Computed values

* HfRh6SiP3 (P-6), C incorporated on the P sublattice, doped with 11.1% carbon: TASK electronic DOS in a window of about ±0.4 eV centered on the Fermi energy 0.391 states/eV per atom
* Zr2ZnIn, (100) film, about 11 Å thick ({110} on the underlying tetragonal axes), with Ga for the outermost In: HSE03 theoretical electronic band gap 0.0 eV
* WIr (P4/mmm), (110) face, 5.8 Å thick film: DFT-LDA electronic DOS in a window of about ±0.2 eV centered on the Fermi energy 1.027 states/eV per atom
* Ti4Ru (R-3m): r2SCAN+D3(BJ) formation energy from the elements -0.4 eV per atom